Computed values

PBEsol predicts that TiO<sub>2</sub> (anatase, 8 f.u.) with Sb on 1 of the Ti sites and N on 1 of the O sites (most stable arrangement identified, unstressed, Cm (No. 8), ideal anatase frame with a ≤ b, mechanically clamped monodomain at 0 K) (remark: the same calculation in r2SCAN+rVV10 missed its lab check) has a relative permittivity ε<sub>r</sub> in the a direction from the D–E chord between ±1 MV/cm of 53.4, an a-axis polarisation induced by a field of 1 MV/cm of 4.64 μC/cm2 and an energy storage density (ESD) for a field of 1 MV/cm parallel to a of 2.29 J/cm³. r²SCAN+rVV10 with PBEsol's Born charges and ε∞ gives (La, Ga) co-substituted perovskite SrTiO<sub>3</sub> (4 La on Sr sites and 4 Ga on Ti sites per 8 formula units) (monodomain at 0 K and constant strain, one unstressed quasi-random configuration, SG P1, pseudocubic lattice parameters a ≤ b ≤ c) (remark: this method missed its lab check; the cell is polar, so this may be a frozen ferroelectric's response; omits the quantum motion that keeps real SrTiO3 non-polar) a relative permittivity ε<sub>r</sub> in the a direction from the D–E chord between ±1 MV/cm of 57.2, a ΔP<sub>a</sub> at E = 1 MV/cm (stiffer polarity) of 4.92 μC/cm2, a capacitive energy density at an a-axis electric field of 1 MV/cm with the stiffer polarity of 2.38 J/cm³, an induced dipole moment per unit volume along a at 1 MV/cm (softer bias polarity) of 5.03 μC/cm2 and an energy storage density at 1 MV/cm along the a axis, in the softer sense of 2.47 J/cm³.